According to r2SCAN+rVV10, BiLa$_6$Sb$_2$Se$_3$ in C2/m, monoclinic has a La 5d electron count per atom (filled states) of 2.0, a La 4f electron count per atom (filled states) of 0.2, a barycentre of the filled part of the La 4f band referenced to the Fermi energy of -2.05 eV, a Bi 6s electron count per atom (filled states) of 1.5, a barycentre of the filled part of the Bi 6s band referenced to the Fermi energy of -10.80 eV and a Bi 6p electron count per atom (filled states) of 3.6.
At the r2SCAN level, Hf3Fe8Zn in R3m shows a magnetization M of 1.28 μB per atom.